DFT results

film of NaCl(100) on PtP$_2$(110), lattice match 4
functional: r²SCAN+rVV10 with HSE06 band edges
VBO (NaCl − PtP$_2$): -2.98 eV
CBO (NaCl − PtP$_2$): 1.95 eV